Simulation summary

Compound & Space group & Method & Result \\
\hline
Na2CeUSe4 & P2/m & r2SCAN+rVV10 & nearest neighbours (U–Se) 2.95 Å; nearest neighbours (Ce–Se) 2.98 Å; nearest neighbours (Na–Se) 3.03 Å \\
Sc3Pd & Pnma & r2SCAN & nearest neighbours (Sc–Pd) 2.67 Å \\
Au2PbP2 & Cmcm & r2SCAN & nearest neighbours (P–P) 2.21 Å; nearest neighbours (Au–P) 2.34 Å; nearest neighbours (Au–Pb) 2.89 Å \\
VNi9In2 & P4/mmm & r2SCAN & nearest neighbours (Ni–Ni) 2.45 Å; nearest neighbours (V–Ni) 2.45 Å; nearest neighbours (Ni–In) 2.57 Å \\
TmAgTe2 & P-3m1 & r2SCAN+rVV10 & nearest neighbours (Ag–Te) 3.01 Å; nearest neighbours (Tm–Te) 3.04 Å \\
SrCaHgPb & F-43m & r2SCAN & nearest neighbours (Ca–Hg) 3.42 Å; nearest neighbours (Sr–Hg) 3.42 Å; nearest neighbours (Sr–Pb) 3.42 Å \\
Sc6NiP2 & P-62m & r2SCAN & nearest neighbours (Sc–Ni) 2.60 Å; nearest neighbours (Sc–P) 2.76 Å \\
Hf5Mn4Zn & P4/mmm & r2SCAN & nearest neighbours (Hf–Mn) 2.70 Å; nearest neighbours (Hf–Zn) 2.86 Å \\
Cs2ReI5Br & I4mm & r2SCAN+rVV10 & nearest neighbours (Re–Br) 2.54 Å; nearest neighbours (Re–I) 2.72 Å; nearest neighbours (Cs–I) 3.99 Å \\
Bi4CoFe3O12 & P1 & r2SCAN+U & nearest neighbours (Co–O) 1.75 Å; nearest neighbours (Fe–O) 1.84 Å; nearest neighbours (Bi–O) 2.17 Å \\
ScZnSb2 & Cm & r2SCAN & nearest neighbours (Zn–Sb) 2.76 Å; nearest neighbours (Sc–Sb) 2.96 Å \\
NbFe2Pt & P4/mmm & r2SCAN & nearest neighbours (Fe–Pt) 2.68 Å; nearest neighbours (Nb–Fe) 2.68 Å \\
CaYNi & Cmcm & r2SCAN & nearest neighbours (Ni–Ni) 2.47 Å; nearest neighbours (Y–Ni) 2.84 Å; nearest neighbours (Ca–Ni) 3.28 Å \\
Pr2ReO5 & I4/m & r2SCAN & nearest neighbours (Re–O) 1.92 Å; nearest neighbours (Pr–O) 2.39 Å \\
Cs2Zn2CrTe4 & C2/m & r2SCAN+rVV10 & nearest neighbours (Zn–Te) 2.63 Å; nearest neighbours (Cr–Te) 2.81 Å; nearest neighbours (Cs–Te) 3.80 Å \\
CsK3In2Cl6 & C2/m & r2SCAN+rVV10 & nearest neighbours (In–Cl) 2.98 Å; nearest neighbours (K–Cl) 3.03 Å; nearest neighbours (Cs–Cl) 3.36 Å \\
InSn3I8 & R-3m & r2SCAN+rVV10 & nearest neighbours (In–I) 3.14 Å; nearest neighbours (Sn–I) 3.17 Å \\
NaLuTe2 & R-3m & r2SCAN+rVV10 & nearest neighbours (Lu–Te) 3.03 Å; nearest neighbours (Na–Te) 3.20 Å \\
K2Be3Se4 & P2/c & r2SCAN & nearest neighbours (Be–Se) 2.25 Å; nearest neighbours (K–Se) 3.35 Å \\
CaNiCuGa2 & I-4m2 & r2SCAN & nearest neighbours (Cu–Ga) 2.39 Å; nearest neighbours (Ni–Ga) 2.39 Å; nearest neighbours (Ca–Ni) 3.23 Å \\
Cr2Co5Ir & Amm2 & r2SCAN & nearest neighbours (Co–Co) 2.47 Å; nearest neighbours (Co–Ir) 2.51 Å; nearest neighbours (Cr–Co) 2.51 Å \\
PtAsP & P213 & r2SCAN & nearest neighbours (As–P) 2.30 Å; nearest neighbours (Pt–P) 2.41 Å \\
Bi2Ti3(PO4)6 & R3 & r2SCAN & nearest neighbours (P–O) 1.50 Å; nearest neighbours (Ti–O) 1.84 Å; nearest neighbours (Bi–O) 2.12 Å \\
C15H18O4S & P-1 & r2SCAN+rVV10 & nearest neighbours (C–H) 1.08 Å; nearest neighbours (C–C) 1.33 Å; nearest neighbours (C–O) 1.39 Å; nearest neighbours (O–S) 1.45 Å \\